1. SrF₂(111), reaction Sr* + 2 F* + NH3(g) → Sr vacancy + SrF(NH2)(g) + HF(g) at a top Sr atom (originally bonded to 7 F), lateral cell area of 1.29 nm²: rev-vdW-DF2//r2SCAN+rVV10 (remark: r2SCAN+rVV10 missed its lab check on which materials etch) overall reaction energy per atom removed 7.86 eV
2. SnF₄(001), reaction Sn* + 4 F* + 3 Ga(NMe2)3(g) → Sn vacancy + SnF(NMe2)3(g) + 3 GaF(NMe2)2(g) at a top Sn atom (originally bonded to 6 F), lateral cell area of 1.65 nm²: ωB97M-V//r2SCAN+rVV10 (remark: r2SCAN+rVV10 missed its lab check on which materials etch) overall reaction energy per atom removed 3.59 eV
3. CaF2(111), reaction Ca* + 2 F* + 2 SiI4(g) → Ca vacancy + CaI2(g) + 2 SiFI3(g) at a top Ca atom (originally bonded to 7 F), 1.52 nm² cell: r2SCAN+rVV10 (remark: this method missed its lab check on which materials etch) overall reaction energy per atom removed 4.81 eV
4. bare monoclinic ZrO2(-111), reaction Zr* + 4 CF3COOH(g) → Zr vacancy holding 4 H + Zr(CF3COO)4(g) at a top Zr atom (originally bonded to 6 O), 1.33 nm² cell: r2SCAN+rVV10 (remark: this method missed its lab check on which materials etch) overall reaction energy per atom removed -1.72 eV
5. sixfold-coordinated site on GaF₃(011̄2), reaction Ga* + 3 F* + 3 H(Me2amd)(g) → Ga vacancy + Ga(Me2amd)3(g) + 3 HF(g) (Me2amd = N,N'-dimethylacetamidinate) at a top Ga atom (originally bonded to 6 F), lateral cell area of 2.01 nm²: HSE06-D3(BJ)//r2SCAN+rVV10 (remark: r2SCAN+rVV10 missed its lab check on which materials etch) overall reaction energy per atom removed 4.07 eV
6. fluorine-terminated rutile SnO₂(110) at 9.3 F nm⁻², reaction Sn* + 4 F* + 3 iPrOH(g) → Sn vacancy + SnF(OiPr)3(g) + 3 HF(g) at a top Sn atom (originally bonded to 5 O and 1 F), lateral cell area of 1.29 nm²: rev-vdW-DF2//r2SCAN+rVV10 (remark: r2SCAN+rVV10 missed its lab check on which materials etch; sensitive to the slab's thickness) overall reaction energy per atom removed 5.25 eV
7. β-ZrF4(-111), reaction Zr* + 4 F* + 4 SiBr4(g) → Zr vacancy + ZrBr4(g) + 4 SiFBr3(g) at a top Zr atom (originally bonded to 6 F), 1.80 nm² cell: HSE06-D3(BJ)//r2SCAN+rVV10 (remark: r2SCAN+rVV10 missed its lab check on which materials etch) overall reaction energy per atom removed 1.21 eV
8. YF₃ in its bulk form [Pnma], etch reaction YF3(s) + 3 HCOOH(g) → Y(HCOO)3(g) + 3 HF(g): r2SCAN+rVV10 overall reaction energy per atom removed 4.19 eV
9. LaCl₃ in its bulk form [P63/m], etch reaction LaCl3(s) + 3 NH3(g) → La(NH2)3(g) + 3 HCl(g): ωB97M-V//r2SCAN+rVV10 (remark: only r2SCAN+rVV10 has a lab check's verdict) overall reaction energy per atom removed 8.31 eV
10. PdCl₂ in its bulk form [Pnnm], etch reaction PdCl2(s) + 2 HNMe2(g) → Pd(NMe2)2(g) + 2 HCl(g): RPBE//r2SCAN+rVV10 (remark: only r2SCAN+rVV10 has a lab check's verdict) overall reaction energy per atom removed 2.19 eV
11. MnCl₂(101̄4), reaction Mn* + 2 Cl* + C2H6(g) → Mn vacancy + MnCl(C2H5)(g) + HCl(g) at a top Mn atom (originally bonded to 5 Cl), lateral cell area of 1.58 nm²: HSE06-D3(BJ)//r2SCAN+rVV10 (remark: r2SCAN+rVV10 missed its lab check on which materials etch) overall reaction energy per atom removed 5.18 eV